DFT results

hydroxylated α-cristobalite SiO₂(101) (single silanols, 4.9 OH/nm²), band of the antisymmetric deformation of CH3 bonded to C (2 modes per cell) at the reacting site before the step O-Ru(EtCp)* + N2H4 → O-Ru(NHNH2)* + EtCpH (earlier: Ru(EtCp)(dmpd) binds at O-H and loses dmpd as Hdmpd; dmpd = 2,4-dimethylpentadienyl), cell area 1.6 nm² by r2SCAN+rVV10 (remark: such values missed their lab check in r2SCAN+rVV10) -> intensity-weighted centroid of the harmonic frequencies 1496 cm-1, harmonic freq. (deuterated, H → D) 1069 cm-1